First-principles data

r²SCAN run on HfZrGe2O8 [Cm] finished: total (electronic + ionic) dielectric constant = 12.5
r²SCAN-L run on Pt5S3Se5Te2 [P3m1], -3% biaxial strain in the (0001) plane finished: electronic density of states near the Fermi level (within about 0.4 eV) = 0.220 states/eV per atom
LDA run on monoclinic AgInTe₂O₈ [#12] finished: theoretical VBM–CBM gap = 0.00 eV
HSE06+D3(BJ) run on rhombohedral In₂HfN₂ [#166] finished: arithmetic mean of the Voigt and Reuss shear moduli = 29.21 GPa, Young's modulus (Voigt–Reuss–Hill average) = 76.19 GPa, C11 = 204.1 GPa, C12 = 101.3 GPa, C13 = 11.69 GPa, C33 = 63.42 GPa